Task: estimate the r2SCAN+rVV10 result for Y4Sb2PS (P2/m).
Answer: electric field gradient (EFG) Vzz at phosphorus nuclei -0.86 ×10²¹ V/m², asymmetry parameter η of the P EFG tensor 0.69, electric field gradient (EFG) Vzz at sulfur nuclei -1.42 ×10²¹ V/m², asymmetry parameter η of the S EFG tensor 0.58, magnitude of e²qQ/h at the S site 2.39 MHz and maximum sulfur nuclear quadrupole resonance (NQR) frequency 1.26 MHz

Q: What does r2SCAN+rVV10 give for Zr6BeCs8Br20 (Fm-3m)?
A: The electric field gradient (EFG) Vzz at cesium nuclei is -10.6 ×10²¹ V/m², the asymmetry parameter η of the Cs EFG tensor is 0.00, the magnitude of e²qQ/h at the Cs site is 0.879 MHz, the maximum cesium nuclear quadrupole resonance (NQR) frequency is 0.188 MHz, the electric field gradient (EFG) Vzz at beryllium nuclei is 0.00 ×10²¹ V/m² and the electric field gradient (EFG) Vzz at zirconium nuclei is -11.2 ×10²¹ V/m².

Q: What does r²SCAN give for SnIr4Y2Ge3 (P-4m2)?
A: The electric field gradient (EFG) Vzz at yttrium nuclei is 3.75 ×10²¹ V/m², the asymmetry parameter η of the Y EFG tensor is 0.14, the electric field gradient (EFG) Vzz at tin nuclei is -10.7 ×10²¹ V/m² and the asymmetry parameter η of the Sn EFG tensor is 0.00.

Task: estimate the r²SCAN result for tetragonal ZnNi.
Answer: electric field gradient (EFG) Vzz at nickel nuclei 1.87 ×10²¹ V/m², asymmetry parameter η of the Ni EFG tensor 0.00, magnitude of e²qQ/h at the Ni site 7.31 MHz, maximum nickel nuclear quadrupole resonance (NQR) frequency 3.66 MHz, electric field gradient (EFG) Vzz at zinc nuclei -1.31 ×10²¹ V/m² and asymmetry parameter η of the Zn EFG tensor 0.00

Task: estimate the r²SCAN result for In3Sc2La (P4/mmm).
Answer: electric field gradient (EFG) Vzz at lanthanum nuclei -6.97 ×10²¹ V/m², asymmetry parameter η of the La EFG tensor 0.00, magnitude of e²qQ/h at the La site 34.7 MHz, maximum lanthanum nuclear quadrupole resonance (NQR) frequency 7.44 MHz, electric field gradient (EFG) Vzz at scandium nuclei 0.24 ×10²¹ V/m² and asymmetry parameter η of the Sc EFG tensor 0.00

Q: What does r2SCAN+rVV10 give for BaSnAs2 (I-42d)?
A: The electric field gradient (EFG) Vzz at barium nuclei is 7.20 ×10²¹ V/m², the asymmetry parameter η of the Ba EFG tensor is 0.00, the magnitude of e²qQ/h at the Ba site is 41.1 MHz, the maximum barium nuclear quadrupole resonance (NQR) frequency is 20.5 MHz, the electric field gradient (EFG) Vzz at tin nuclei is 9.81 ×10²¹ V/m² and the asymmetry parameter η of the Sn EFG tensor is 0.00.

Task: estimate the r²SCAN result for Li2Ca2Ta3O10 (I4/mmm).
Answer: electric field gradient (EFG) Vzz at lithium nuclei 0.25 ×10²¹ V/m², asymmetry parameter η of the Li EFG tensor 0.00, magnitude of e²qQ/h at the Li site 0.237 MHz, maximum lithium nuclear quadrupole resonance (NQR) frequency 0.119 MHz, electric field gradient (EFG) Vzz at calcium nuclei 0.48 ×10²¹ V/m² and asymmetry parameter η of the Ca EFG tensor 0.00

Q: What does r²SCAN give for Sc4GeS2 (Cmcm)?
A: The electric field gradient (EFG) Vzz at germanium nuclei is 7.09 ×10²¹ V/m², the asymmetry parameter η of the Ge EFG tensor is 0.96, the magnitude of e²qQ/h at the Ge site is 33.6 MHz, the maximum germanium nuclear quadrupole resonance (NQR) frequency is 5.16 MHz, the electric field gradient (EFG) Vzz at sulfur nuclei is -1.33 ×10²¹ V/m² and the asymmetry parameter η of the S EFG tensor is 0.75.

Task: estimate the r²SCAN result for RuAsP (Pmn2_1).
Answer: electric field gradient (EFG) Vzz at ruthenium nuclei 15.5 ×10²¹ V/m², asymmetry parameter η of the Ru EFG tensor 0.85, magnitude of e²qQ/h at the Ru site 173 MHz, maximum ruthenium nuclear quadrupole resonance (NQR) frequency 46.8 MHz, electric field gradient (EFG) Vzz at arsenic nuclei -18.6 ×10²¹ V/m² and asymmetry parameter η of the As EFG tensor 0.84

Q: What does r2SCAN+rVV10 give for PaCuCsTe4 (P2_1/m)?
A: The electric field gradient (EFG) Vzz at cesium nuclei is 3.61 ×10²¹ V/m², the asymmetry parameter η of the Cs EFG tensor is 0.14, the magnitude of e²qQ/h at the Cs site is 0.299 MHz, the maximum cesium nuclear quadrupole resonance (NQR) frequency is 0.064 MHz, the electric field gradient (EFG) Vzz at copper nuclei is -3.24 ×10²¹ V/m² and the asymmetry parameter η of the Cu EFG tensor is 0.42.

Task: estimate the r²SCAN result for Rh3NiSr2As4 (P-4m2).
Answer: electric field gradient (EFG) Vzz at strontium nuclei -0.57 ×10²¹ V/m², asymmetry parameter η of the Sr EFG tensor 0.28, magnitude of e²qQ/h at the Sr site 4.20 MHz, maximum strontium nuclear quadrupole resonance (NQR) frequency 0.696 MHz, electric field gradient (EFG) Vzz at nickel nuclei -0.25 ×10²¹ V/m² and asymmetry parameter η of the Ni EFG tensor 0.00

Q: What does r2SCAN+rVV10 give for Hf2Ba3S7 (Cmmm)?
A: The electric field gradient (EFG) Vzz at hafnium nuclei is 9.43 ×10²¹ V/m², the asymmetry parameter η of the Hf EFG tensor is 0.04, the magnitude of e²qQ/h at the Hf site is 768 MHz and the maximum hafnium nuclear quadrupole resonance (NQR) frequency is 165 MHz.

Task: estimate the r²SCAN result for BiFe2Y5 (I4/mcm).
Answer: electric field gradient (EFG) Vzz at iron nuclei -4.03 ×10²¹ V/m², asymmetry parameter η of the Fe EFG tensor 0.67, electric field gradient (EFG) Vzz at bismuth nuclei 15.5 ×10²¹ V/m², asymmetry parameter η of the Bi EFG tensor 0.03, magnitude of e²qQ/h at the Bi site 158 MHz and maximum bismuth nuclear quadrupole resonance (NQR) frequency 26.3 MHz

Q: What does r2SCAN+rVV10 give for Al2RbCsI8 (R-3)?
A: The electric field gradient (EFG) Vzz at cesium nuclei is -2.91 ×10²¹ V/m², the asymmetry parameter η of the Cs EFG tensor is 0.00, the magnitude of e²qQ/h at the Cs site is 0.242 MHz, the maximum cesium nuclear quadrupole resonance (NQR) frequency is 0.052 MHz, the electric field gradient (EFG) Vzz at rubidium nuclei is -0.111 ×10²¹ V/m² and the asymmetry parameter η of the Rb EFG tensor is 0.00.

Task: estimate the r²SCAN result for Zn4Pt2Sc (P4_2/mnm).
Answer: electric field gradient (EFG) Vzz at scandium nuclei 2.63 ×10²¹ V/m², asymmetry parameter η of the Sc EFG tensor 0.33, magnitude of e²qQ/h at the Sc site 14.0 MHz, maximum scandium nuclear quadrupole resonance (NQR) frequency 2.96 MHz, electric field gradient (EFG) Vzz at zinc nuclei 5.75 ×10²¹ V/m² and asymmetry parameter η of the Zn EFG tensor 0.20

Q: What does r²SCAN give for FeSc4Sb (C2/c)?
A: The electric field gradient (EFG) Vzz at iron nuclei is -2.74 ×10²¹ V/m², the asymmetry parameter η of the Fe EFG tensor is 0.32, the electric field gradient (EFG) Vzz at antimony nuclei is 11.0 ×10²¹ V/m², the asymmetry parameter η of the Sb EFG tensor is 0.30, the magnitude of e²qQ/h at the Sb site is 144 MHz and the maximum antimony nuclear quadrupole resonance (NQR) frequency is 42.5 MHz.